derived from a search for surface states (r²SCAN+rVV10) run on MgBe3Te4 (space group Pmn21) (remark: may differ on a face or cut of like energy) finished: bulk bandgap retention at the surface with a semilocal functional = 96 %
HSE06 run on TeSe2 (space group P-3m1) finished: calculated smallest direct band-gap energy Eg,dir = 0.37 eV
r²SCAN+U run on Ba4Ni3VP8O28 (space group P1) finished: shear modulus G = 34 GPa, elastic modulus = 85 GPa
r2SCAN run on Ca3V2O8 (tricalcium divanadate) (space group Fddd), (011)-oriented surface (remark: perhaps lowered by a distortion) finished: surface energy = 1.00 J/m^2
HSE06 run on GaMg2PN4 (space group Pmn2_1) finished: calculated smallest direct band-gap energy Eg,dir = 4.09 eV, bandgap calculated with spin–orbit coupling (SOC) = 4.09 eV
r²SCAN+rVV10 run on Sn2Bi2Se5 (space group P2_1/m) finished: E_exf per unit area = 24.7 meV Å⁻², E_exf (no vdW term) = 8.9 meV Å⁻²
r2SCAN run on Mg4SnTaN6 (space group C2), slab: large finished: energy of chlorine adsorption with the regularized-restored SCAN (r²SCAN) functional = -1.43 eV
r2SCAN run on NiPSe (space group P2_13) finished: calculated density = 6.06 g/cc, energy above the convex hull of competing phases = 60 meV atom⁻¹, cohesive energy of the solid = 3.84 eV atom⁻¹, DOS(EF) = 0.54 per eV per atom
r2SCAN run on GaNiSi (space group F-43m) finished: K0 = 150 GPa
r2SCAN run on FeSc15O24 (space group R-3) finished: atomic volume = 11.8 Å^3/atom
r2SCAN run on stannite HgCu2GeTe4 finished: K0 = 51 GPa
r2SCAN run on ZnBeRb2P2 (space group Pmma), (010)-oriented surface finished: surface energy = 0.39 J/m^2